First-principles data

At the r²SCAN on HSE06 geometries level, La_{Hf}–Li_{i} in baddeleyite-type HfO2 (charge +1, spin 1/2, about C1 symmetry, nucleus: O with 3 Hf at 2.03 to 2.13 Å, 2.74 Å from the atom with the most spin) (remark: in a test radical the isotropic part was over 25% off the all-electron value) shows an isotropic ¹⁷O hyperfine coupling a of -5.54 MHz and an axial ¹⁷O hyperfine coupling b (A∥ = a + 2b) of -5.03 MHz.